r2SCAN gives the F dopant at the O site of amorphous In-Ga-O with cation ratio In:Ga = 3:1 (charge +1, as a fluoride ion, with F bonded to Ga at 1.95 Å, Ga at 2.06 Å, In at 2.35 Å) (remark: a learned potential made the glass) a highest harmonic wavenumber of the defect's atoms, with the host held of 408 cm-1 and a Bader charge of that F of -0.80 e.
a mean-field microkinetic model on RPBE//rev-vdW-DF2 (worse than guessing on published processes) predicts that two-step (AB) thermal ALD of Ru on single-crystal Ru(0001), A = RuF₅, B = CH₃CH₂OH (doses: 10 Pa for 2 s then 100 Pa for 10 s, with 5 s purges) (remark: this model missed its lab check; no growth of Ru; that may be false, as this functional puts deposition too far uphill) has a net Ru growth per cycle (100 °C) of 0.00 atoms/nm², a net Ru growth per cycle (200 °C) of 0.00 atoms/nm², a net Ru growth per cycle (300 °C) of 0.00 atoms/nm² and a net Ru growth per cycle (400 °C) of 0.00 atoms/nm².
r²SCAN with half a core hole predicts that an O atom (neighbours Ga at 1.84 Å (which has 4 O), Ga at 1.85 Å (4 O), In at 2.15 Å (6 O)) in amorphous InGaZnO₄ quenched at 3 K/ps (defect-free, quenched sample 2, 1 eV broadening, energy scale calibrated to ZnO's measured peak) (remark: such values missed their lab check; a learned potential made the glass) has an onset of the O K-edge absorption (where the cross-section reaches 0.25 Mb) of 532.44 eV, a centroid of the O K-edge absorption (over 528 to 548 eV) of 539.28 eV, a peak energy of the O K-edge absorption (1st of 3 peaks) of 536.8 eV, a peak energy of the O K-edge absorption (2nd of 3 peaks) of 539.2 eV and a peak energy of the O K-edge absorption (3rd of 3 peaks) of 546.8 eV.
scalar-relativistic r²SCAN gives a single gas-phase pair of neutral Ni and Ba atoms (lowest electronic state found, spin-unrestricted) (remark: spin-contaminated, so the true ground state's may differ) a net number of unpaired spins (0.6 Å apart) of 0.00.
transition-state theory on optB88-vdW//r²SCAN+rVV10 gives (cyclopentadienyl)tris(dimethylamido)hafnium adsorbed on bare W(110) (1.13 nm² cell) (remark: not checked against measurements; crowded by its periodic images; the adsorbed molecule has a nearly broken bond) a Arrhenius activation energy of molecular desorption (250 °C) of 3.26 eV, a log10 of the rate constant of molecular desorption in s⁻¹ (150 °C) of -17.2, a log10 of the rate constant of molecular desorption in s⁻¹ (250 °C) of -9.7, a log10 of the rate constant of molecular desorption in s⁻¹ (350 °C) of -4.7 and a log10 of the rate constant of molecular desorption in s⁻¹ (450 °C) of -1.1.
r²SCAN+rVV10 predicts that the etch step *Hf + *OH + HF(g) → *Hf-F + H2O(g) (HF turning OH into H2O) on hydroxyl-terminated m-HfO₂(1̄11) with 2.3 terminal and 2.3 bridging OH groups per nm² (1.31 nm² cell) (remark: the saddle covers only a later part of the step) has a Hf-F distance at the transition state (a bond that the reaction forms) of 2.76 Å, a O-H distance at the transition state (a bond that the reaction forms) of 0.97 Å, a F-H distance at the transition state (a bond that the reaction breaks) of 2.27 Å, a O-Hf distance at the transition state (a bond that the reaction breaks) of 2.23 Å and a lower bound on the transition state's imaginary frequency of 85 cm-1.
rev-vdW-DF2 predicts that the bond-breaking step that turns adsorbed TiNF₃ into adsorbed TiNF₂ plus fluorine adatom on N/Ti-terminated TiN(100) (remark: this method puts whole depositions too far uphill) has a reaction energy (each species adsorbed separately) of 0.61 eV.
transition-state theory with Eckart tunneling on PW6B95-D3(BJ)//ωB97X-D3(BJ) predicts that the gas-phase protolysis Al(CH3CH(CH3)O)(CH3)2 + HCl → Al(CH3CH(CH3)O)(CH3)Cl + CH4 (remark: the same calculation in ωB97M-V missed its lab check on rates) has a log10 of the rate constant in cm³ molecule⁻¹ s⁻¹ (100 °C, high-pressure limit) of -15.1, a log10 of the rate constant in cm³ molecule⁻¹ s⁻¹ (200 °C, high-pressure limit) of -14.8, a log10 of the rate constant in cm³ molecule⁻¹ s⁻¹ (300 °C, high-pressure limit) of -14.6 and a log10 of the rate constant in cm³ molecule⁻¹ s⁻¹ (400 °C, high-pressure limit) of -14.5.
transition-state theory on HSE06-D3(BJ)//r²SCAN+rVV10 gives the reaction O-H* + O-Hf(OMe)3* → (O)2Hf(OMe)2* + MeOH (later ligand exchange; following O-H* + Hf(OMe)4 → O-Hf(OMe)3* + MeOH; the grafted Hf is bonded to one O and two OH of the surface) on amorphous SiO₂ surface with an OH density of 4.1 nm⁻² (1.45 nm² cell) (remark: r2SCAN+rVV10 missed its lab check on barriers; one patch of a glass that a learned potential made; the products lie above the transition state) a log10 of the rate constant of crossing the barrier in s⁻¹ (100 °C) of 11.0, a log10 of the rate constant of crossing the barrier in s⁻¹ (200 °C) of 11.3, a log10 of the rate constant of crossing the barrier in s⁻¹ (300 °C) of 11.5 and a log10 of the rate constant of crossing the barrier in s⁻¹ (400 °C) of 11.6.
r²SCAN+SOC + Boltzmann transport with a constant relaxation time predicts that lanthanum nickel antimonide (LaNiSb) [#194] (r2SCAN structure) (remark: the same calculation in r2SCAN missed its lab check on Hall coefficients for a constant mean free path; the mean Hall coefficient's sign depends on the scattering that is assumed; so anisotropic that a polycrystal's value can lie far from the mean) has an ordinary weak-field Hall coefficient at 295 K (negative if electron-like) (field along a) of 8.95 ×10⁻¹⁰ m³/C, an ordinary weak-field Hall coefficient at 295 K (negative if electron-like) (field along c) of 17.5 ×10⁻¹⁰ m³/C and an ordinary weak-field Hall coefficient at 295 K (negative if electron-like) (averaged over directions) of 11.8 ×10⁻¹⁰ m³/C.
r²SCAN+rVV10//rev-vdW-DF2 gives the reaction Al(acac)(CH3)* → Al(CH3)* + acac* on Co(0001) (acac: acetylacetonate) (remark: this method puts whole depositions too far uphill) a reaction energy (each species adsorbed separately) of 0.55 eV.
B2GP-PLYP-D3(BJ)//ωB97X-D3(BJ) gives e + CFBrI₂ → I + CFBrI+ + 2e (dissociative ionization, gas phase) (remark: this method's mean absolute error is over its lab check's limit) a thermochemical threshold energy at 0 K of 9.61 eV.
HSE06 predicts that V_O defect in the interface region of a-HfO₂ on a-In₃GaZn₂O₈ (0.5 Å into the amorphous In3GaZn2O8 from interface 2) (remark: one site in one model; one charge is only metastable; the glass itself may hold the carrier; the defect moves or rebonds away from this site; a lower structure may be missing; this method missed its lab check) has a transition level above valence band of amorphous In3GaZn2O8 (+2/0) of 3.09 eV.
scalar-relativistic r²SCAN gives a single gas-phase pair of neutral Ni and Sn atoms (lowest electronic state found, positive if the Sn end is positive) a dipole moment (0.7 Å apart) of -0.46 D, a dipole moment (0.8 Å apart) of -1.19 D, a dipole moment (0.9 Å apart) of -0.68 D, a dipole moment (1 Å apart) of -0.06 D, a dipole moment (1.1 Å apart) of -1.05 D and a dipole moment (1.2 Å apart) of -0.92 D.
PBEsol predicts that NbRh3 [Pm-3m] (remark: not checked against measurements) has a ballistic conductance per area (across the (001) plane) of 0.832 ×10¹⁵ S/m², a ballistic conductance per area (across the (110) plane) of 0.802 ×10¹⁵ S/m², a ballistic conductance per area (across the (111) plane) of 0.810 ×10¹⁵ S/m² and a ballistic conductance per area (mean over all planes) of 0.816 ×10¹⁵ S/m².
PBEsol predicts that Sr-site-substituted SrTiO₃ in the perovskite structure (1 Cd per 8 f.u.) (stress-free, space group C2, pseudocubic axes a ≤ b ≤ c) (remark: not checked against measurements; functionals disagree on whether it's polar; omits the quantum motion that keeps real SrTiO3 non-polar; includes local shifts around the defects) has a mean polar displacement of Ti along a of 0.000 Å, a mean polar displacement of Ti along b of 0.058 Å and a mean polar displacement of Ti along c of 0.058 Å.
rev-vdW-DF2//r²SCAN+rVV10 gives tricarbonyl(trimethylenemethane)ruthenium adsorbed on a full inhibitor layer of butanethiol (bound by BuSH + OH* → C4H9S* + H2O; 5.6 per nm²), less one molecule per cell, on native copper oxide modeled as Cu₂O(100) with 5.6 bridging OH nm⁻² (1.43 nm² cell) (remark: not checked against measurements) a molecular adsorption energy (negative if bound) of -0.48 eV.
harmonic transition-state theory on r²SCAN+rVV10//rev-vdW-DF2 predicts that the dissociation of adsorbed CH₃N(CH)NH into adsorbed CH₃N(CH)N and H on Pt(111) (remark: the same calculation in rev-vdW-DF2 missed its lab check on barriers) has a log10 of the forward rate constant in s⁻¹ (200 °C) of 4.9, a log10 of the forward rate constant in s⁻¹ (300 °C) of 6.4, a log10 of the forward rate constant in s⁻¹ (400 °C) of 7.4 and a log10 of the backward rate constant in s⁻¹ (300 °C, per site at unit coverages) of 6.1.
r²SCAN+rVV10 gives monolayer MoSe₂ sandwiched between two WSe₂ monolayers in AbA BcB CaC registry (lettered from the bottom) (sites lettered from the bottom, anions in capitals, strained to a common lattice) (remark: not checked against measurements) a share of the conduction band minimum on layer 2 from the bottom of 100 % and a share of the conduction band minimum on layer 3 from the bottom of 0.00 %.
PBEsol on HSE06 geometries gives interstitial Ti in diamond cubic Si [Fd-3m] (charge +2, spin 1, about C3v symmetry, nucleus: Ti with 10 Si at 2.48 to 2.81 Å, part of the defect and with the most spin) (remark: transition-metal guests' couplings missed their lab check; much of the isotropic part may be the PAW potential's error; the orbital term is left out, and may be large) an isotropic ⁴⁷Ti hyperfine coupling a of 9.82 MHz.
DD-r²SCAN gives N on O's site in Si2N2O [Cmc21] (in its lowest form at each charge) (remark: not checked against measurements) a transition level above valence band (0/-1) of 3.09 eV, a pressure coefficient of the transition level's height above the valence band (0/-1) of 8 meV/GPa and a pressure coefficient of the transition level's depth below the conduction band (0/-1) of 56 meV/GPa.
r2SCAN predicts that Ni-substituting Mg at the [001] symmetric tilt Σ5 (310) grain boundary in CsCl-type NiAl (substituting for Ni 2.0 Å from the boundary plane, one solute atom per 0.78 nm²) (remark: not checked against measurements) has a segregation energy from a substitutional site in bulk NiAl (negative if bound) of -0.39 eV.
r²SCAN+rVV10 gives the reaction Si-O + HCl → Si-Cl + H-O of one molecule with one Si-O bond in Si₃₀C₁₀O₅₅H₃₀ model of organosilicate glass (SiCOH) with a methyl-to-silicon ratio of 1:3 (at one 1.62 Å bond picked as typical, with the attacked Si bonded to 4 O, and the leaving O to 2 Si at an angle of 132° to the bond) (remark: this method missed its lab check on reaction energies; the glass is a bond-switching model) a free energy of reaction (each gas at 1 bar, 25 °C) of 1.10 eV, a free energy of reaction (each gas at 1 bar, 400 °C) of 1.64 eV and a free energy of reaction (each gas at 1 bar, 900 °C) of 2.32 eV.
HSE06 on r²SCAN geometries gives an O atom (bonded to 2 In and 1 Ga; 2.80 Å from the defect) at interstitial H (charge +1; as a hydroxyl; nearest metals Zn at 2.3 Å, In at 2.5 Å, Zn at 2.6 Å, In at 2.7 Å and Zn at 3.2 Å) in amorphous mixed oxide of indium, gallium and zinc in the atomic proportions 1:1:2 (remark: such values missed their lab check; a learned potential made the glass) a quadrupole coupling C_Q of ¹⁷O of 5.85 MHz.
PBE0-D3(BJ)//ωB97X-D3(BJ) gives the gas-phase dissociation i-C3F7I → CF3CICF3 + F (parent molecule: heptafluoro-2-iodopropane) (remark: not checked against measurements) a bond dissociation energy at 0 K of 4.25 eV.
PBEsol predicts that off-center N on the Si site in titanium disilicide [#70] (with a the shortest axis and c the longest) (remark: not checked against measurements) has a formation energy relative to that of N's most stable site (extreme Ti-rich limit, where a native defect costs no energy) of 0.61 eV, a formation energy relative to that of N's most stable site (extreme Si-rich limit, where a native defect costs no energy) of 2.37 eV and a formation energy relative to that of N's most stable site (chemical potentials midway between their two extremes) of 1.49 eV.
HSE06-D3(BJ)//r²SCAN+rVV10 predicts that the reaction WOCl4 → WOCl3* + Cl* (with one of the surface's O pulled off it and onto the W in the product's settled form) on amorphous Al₂O₃ surface with an OH density of 7.2 nm⁻² (1.11 nm² cell) (remark: r2SCAN+rVV10 missed its lab check on barriers; a higher saddle may lie on the way; one patch of a glass that a learned potential made; other bonds change too; the slab has a lower form) has a transition-state energy (relative to the separated reactants) of -1.35 eV.
r²SCAN on r²SCAN+rVV10 geometries predicts that a Br atom (in Br3Hf; bonded to Hf; accepting an H bond from N; one of 2 alike) of reacted HfBr4 (split into Br3Hf (on N) and Br (on Si)) on amorphous Si3N4 with 4.3 NH2 and 4.3 NH per nm² (coverage 0.86 per nm²) (remark: one small patch, and a learned potential made the glass; the surface is metastable, as it has a lower form; other products may be lower) has a Bader charge of Br (ground state) of -0.59 e, a Bader charge of Br (with the core hole, counting its charge) of 0.10 e, an adsorbate's gain of Bader electrons with the core hole (which overstates the charge transfer) of 0.19 and a range of the initial-state Br 3d5/2 shifts over the like atoms (highest less lowest) of 0.17 eV.
PBEsol gives H at the coincidence interface of Cu(111) with bcc Ta(110) (one solute atom per 0.78 nm², matched at 14:10 surface cells, rotated by 10.2°, Ta strained by 3.1% and -2.7%) (remark: the same calculation in r2SCAN missed its lab check; an idealized interface, with no sites tried inside the Ta; the conductor would break within itself first) a Rice-Wang change in the work of separation per solute atom (negative if embrittling) (solute on the Ta fracture surface) of -0.60 eV.
scalar-relativistic r²SCAN predicts that a single gas-phase pair of neutral Br and Rb atoms (lowest electronic state found, spin-unrestricted) has an expectation value of S² (1.3 Å apart) of 0.00, an expectation value of S² (1.4 Å apart) of 0.00, an expectation value of S² (1.5 Å apart) of 2.00, an expectation value of S² (1.6 Å apart) of 2.00, an expectation value of S² (1.8 Å apart) of 0.00 and an expectation value of S² (2 Å apart) of 0.00.
RPBE + defect scattering theory gives a Co_{Al} center in intermetallic IrAl [#221] (remark: not checked against measurements; may not be converged with the cell's size; spin-orbit coupling would change it; the functionals differ widely) a residual resistivity in the dilute limit of 13.7 μΩ cm per at.%.
ωB97M-V/C-PCM//B3LYP-D4 gives the aqueous cleavage of the B-O bond of B(OH)2-OSi(OH)3 (a cluster model of borosilicate glass) by HF with H3PO4 (3 further explicit waters, etchant at 1 mol/L, its parts already together, associative path) (remark: this method missed its lab check; the change with temperature is unreliable) a log10 of the Eyring rate per bond in s⁻¹ (80 °C, 1 mol/L of preassociated etchant) of 2.6 and a log10 of the Eyring rate per bond in s⁻¹ (160 °C, 1 mol/L of preassociated etchant) of 2.3.